## InGaNSb (R3m)
PBEsol results
D(E) averaged from about 0.4 eV below to about 0.4 eV above EF: 0.236 states/eV per atom

## ZrTiPt2Si4 (Pm)
r2SCAN results
remark: doubtful: the average over energy may be far from the value at the Fermi level itself, and can even change the other way
D(E) averaged from about 0.4 eV below to about 0.4 eV above EF: 0.382 states/eV per atom

## ZrSi2-type hafnium disilicide, neutral Si vacancy defect (Vac_Si) (next to 6 Hf and 2 Si), 30 atoms per supercell
optB86b-vdW results
D(E) averaged from about 0.4 eV below to about 0.4 eV above EF: 0.241 states/eV per atom

## Si2CGe (R3m)
LDA results
D(E) averaged from about 0.4 eV below to about 0.4 eV above EF: 0.206 states/eV per atom

## Li (Im-3m), neutral Li interstitial, 54-atom cell
r2SCAN results
D(E) averaged from about 0.4 eV below to about 0.4 eV above EF: 0.434 states/eV per atom

## K2Ag8Te3Se3 (Pmm2), La at the K position (La_K) (19-fold site), 1 in every 4 substituted
optB86b-vdW results
D(E) averaged from about 0.4 eV below to about 0.4 eV above EF: 0.224 states/eV per atom

## RhPb2 (I4/mcm), neutral Rh vacancy defect (Vac_Rh), 24 atoms per supercell
r2SCAN results
D(E) averaged from about 0.4 eV below to about 0.4 eV above EF: 0.556 states/eV per atom

## FeNi3B4 (Pm)
PBEsol results
D(E) averaged from about 0.4 eV below to about 0.4 eV above EF: 0.423 states/eV per atom
spin polarization around the Fermi energy: -7.21 %
highest spin moment of any atom: 0.596 Bohr magnetons

## Hf2VC3 (C2/m)
PBE results
D(E) averaged from about 0.4 eV below to about 0.4 eV above EF: 0.378 states/eV per atom

## TaWS4, isolated sheet
r2SCAN results
D(E) averaged from about 0.4 eV below to about 0.4 eV above EF: 0.364 states/eV per atom

## In2SbBi, Ge substituting for Bi (site 2 of 3) in a sheet, 1 in 6
r2SCAN results
remark: doubtful
D(E) averaged from about 0.4 eV below to about 0.4 eV above EF: 0.318 states/eV per atom

## CaMg14Mn (Amm2), neutral Mg vacancy defect (Vac_Mg) (site 6 of 7), 32 atoms per supercell
PBEsol results
D(E) averaged from about 0.4 eV below to about 0.4 eV above EF: 0.521 states/eV per atom
spin polarization around the Fermi energy: -17.78 %
total spin magnetic moment of the cell: 7.416 Bohr magnetons
highest spin moment of any atom: 3.719 Bohr magnetons

## vulcanite (cupric telluride), neutral O interstitial defect (O_i), 32 atoms per supercell
PBE+D3(BJ) results
D(E) averaged from about 0.4 eV below to about 0.4 eV above EF: 0.369 states/eV per atom

## TaSi4C5 (R3m), B substituting for C (site 5 of 5), 5% B
AM05 results
D(E) averaged from about 0.4 eV below to about 0.4 eV above EF: 0.226 states/eV per atom

## TiNb2MoSi8 (C222)
PBE results
D(E) averaged from about 0.4 eV below to about 0.4 eV above EF: 0.369 states/eV per atom

## Ge7C (P-43m)
MS2 results
D(E) averaged from about 0.4 eV below to about 0.4 eV above EF: 0.101 states/eV per atom

## ordered CdTe0.5S0.5 (P4/mmm)
r2SCAN+D4 results
D(E) averaged from about 0.4 eV below to about 0.4 eV above EF: 0.153 states/eV per atom

## LiIn2 (P-3m1)
revPBE results
D(E) averaged from about 0.4 eV below to about 0.4 eV above EF: 0.362 states/eV per atom

## Cu3SbSe4 (I-42m), Ge at the Sb position (Ge_Sb), 1 in every 4 substituted
PBE results
D(E) averaged from about 0.4 eV below to about 0.4 eV above EF: 0.417 states/eV per atom

## Al (Fm-3m), neutral N interstitial, 27-atom cell
PBE+D3(BJ) results
remark: doubtful
D(E) averaged from about 0.4 eV below to about 0.4 eV above EF: 0.382 states/eV per atom

## CoIr (P4/mmm)
PBEsol results
D(E) averaged from about 0.4 eV below to about 0.4 eV above EF: 1.336 states/eV per atom
spin polarization around the Fermi energy: -6.15 %
arithmetic mean of the Voigt and Reuss shear moduli: 188.8 GPa
Young's modulus (Voigt–Reuss–Hill average): 473.5 GPa
highest spin moment of any atom: 0.814 Bohr magnetons
Poisson's ratio (Voigt–Reuss–Hill average): 0.254

## CoCu2Al (P4mm), Pt at the Cu position (Pt_Cu) (next to 2 Al, 4 Co and 8 Cu), 1 in every 16 substituted
PBEsol results
D(E) averaged from about 0.4 eV below to about 0.4 eV above EF: 0.595 states/eV per atom
spin polarization around the Fermi energy: -4.70 %
total spin magnetic moment of the cell: 1.67 Bohr magnetons
highest spin moment of any atom: 0.233 Bohr magnetons

## Ga3AlN3As (P3m1), neutral N interstitial (N_i), 48 atoms per supercell
r2SCAN+D4 results
D(E) averaged from about 0.4 eV below to about 0.4 eV above EF: 0.090 states/eV per atom

## Ti2WSi5Ge (C2)
PBEsol results
D(E) averaged from about 0.4 eV below to about 0.4 eV above EF: 0.309 states/eV per atom
energy of mixing ΔE_mix (reference states: Ti2WGe6 and Ti2WSi6, both in space group C222): 14.85 meV atom⁻¹